Simulation summary

DFT-PBEsol predicts that rhombohedral ordered FeCo2In0.5Al0.5 (R-3m, No. 166) (+3.6% biaxial (0001) strain at constant perpendicular cell length) has a mean nearest-neighbour (NN) spacing of 2.424 angstrom, a shortest Co–neighbor distance in the first coordination shell of 2.386 angstrom and a largest Co–ligand distance in the first coordination shell of 3.056 angstrom.
DFT-PBE predicts that tetragonal ordered PbZr0.5Ti0.5O3 (P4mm, No. 99) (uniaxial strain ε = -1% along [110]) has a V/N of 14.4 Å³/atom.
PET-MAD-S 1.6 (machine-learned potential) predicts that rhombohedral perovskite KNbO3 has a lowest zone-centre optic mode frequency (negative when imaginary) of 186.8 cm⁻¹.
DFT-PBE predicts that Pd2GeSi (Pmn21) (+1% uniaxial strain along [010]) has a lattice parameter a of 3.447 angstrom, a unit cell dimension b of 5.875 angstrom, a c of 6.265 angstrom, a ρ of 8.208 g/cm^3, a mean nearest-neighbour (NN) spacing of 2.502 angstrom and a shortest Si–neighbor distance in the first coordination shell of 2.457 angstrom.
DFT-PBE gives HfOs2 (P63/mmc) (+1.5% uniaxial strain along [11-20]) a V/N of 16.9 Å³/atom.
SCAN gives monoclinic VNbSi4 (C2/m, No. 12) (remark: doubtful: it includes the strain energy of another functional's geometry) a formation enthalpy of -0.36 eV atom⁻¹.
DFT (LDA) gives trigonal ordered Mo0.5W0.5S2 (P-3m1, No. 164) (remark: doubtful: it includes the strain energy of another functional's geometry) a formation enthalpy of -1.23 eV atom⁻¹.
HSE06@PBE predicts that corundum-type Mg4Ta2O9 (P-3c1) (+2.4% biaxial strain in the (11-20) plane, other dimensions held) has a calculated electronic band gap of 6.14 eV.
rigid-ion Morse (force field) predicts that orthorhombic ZrSi3O8 (Cmmm, No. 65) has a V/N of 9.4 Å³/atom.
DFT-PBEsol predicts that rhombohedral NaOH (R3m, No. 160) has an effective mass of electrons of 0.43 m₀.
DFT-PBE predicts that cubic Ni21B6Pb2 (Fm-3m, No. 225) has a total magnetic moment per atom of 0.02 μB per atom.
DFT-PBEsol gives hexagonal La2O3 (P-3m1) a lowest zone-centre optic mode frequency (negative when imaginary) of 103.9 cm⁻¹, an average high-frequency dielectric constant of 4.872, a static refractive index n(0) averaged over directions of 2.207 and an optical anisotropy Δn (ne − no) of -0.016. Experimentally, it has an electronic permittivity of 4 (refractive index squared) and a refractive index of 1.89 (at 2000 nm).